First-principles data

r2SCAN run on Pd5Sn (space group C2) (remark: without LO-TO splitting) finished: top zone-centre optical mode = 202 cm⁻¹
r2SCAN run on tetragonal In4BiSb3 (space group I4mm), 1 GPa finished: lattice constant a = 6.800 Å, lattice constant c = 10.16 Å, mass per unit volume = 7.308 g/cm^3, mean nearest-neighbour (NN) spacing = 2.989 Å, minimum distance from Sb to its nearest neighbors = 2.978 Å, longest Sb bond length in the first coordination shell = 2.986 Å
HSE06 run on Hf3SiO8 (space group I-42m), on the lattice of Hf3GeO8 finished: mean nearest-neighbour (NN) spacing = 1.890 Å, avg. NN distance at the Si site (4 neighbors) = 1.667 Å
PBEsol run on rhombohedral Cr3N2 (space group R-3m) (remark: doubtful; without LO-TO splitting) finished: top zone-centre optical mode = 595 cm⁻¹